Computed values

DFT (PBEsol) gives the (110) face of cubic BaPdS in P213, No. 198 an ionization potential of 2.08 eV.

Boltzmann equation in PET-MAD, on a structure that the potential relaxed and DFT didn't gives rhombohedral Cd6TeO6F6 in R-3, No. 148 (temperature: 300) a mean lattice thermal conductivity at 300 K by the Boltzmann equation in a learned potential of 2.53 W/(m K), a lattice thermal conductivity in its best direction at 300 K by the Boltzmann equation in a learned potential of 2.71 W/(m K), a lattice thermal conductivity in its worst direction at 300 K by the Boltzmann equation in a learned potential of 2.18 W/(m K), a ratio of the best direction's lattice thermal conductivity to the worst's at 300 K by the Boltzmann equation in a learned potential of 1.24, a mean lattice thermal conductivity with one isotope of each element at 300 K by the Boltzmann equation in a learned potential of 2.54 W/(m K) and a mean width of the phonons, as a share of their frequency, at 300 K by the Boltzmann equation in a learned potential of 5.00 %.

DFT (r2SCAN) predicts that cubic Bi4Si3O12 in I-43d, No. 220 has a bulk modulus of 65 GPa.

DFT (r2SCAN) gives triclinic ordered Bi6W0.5Mo1.5TeO18 in P1, No. 1 a formation energy of -1.60 eV/atom.

PBEsol, with HSE06's band energies predicts that WMoTe4 in P-6m2 (carriers: holes) has an acoustic phonons' share of the holes' resistance, to the nearest 5% of 0.00 % and a holes' density-of-states mass on HSE06's bands of 0.54 mₑ.

DFT (r2SCAN) predicts that Li3Ge in P63/mcm has a formation energy of -0.21 eV/atom.

DFT-LDA predicts that trigonal ErMg2Hg3 in P-3m1, No. 164 (remark: 4f levels left out) has a theoretical band gap of 0.00 eV.

DFT (r2SCAN) predicts that cubic Ag4Mn3O8 in P4132, No. 213 has a magnetic moment of 0.60 μB/atom.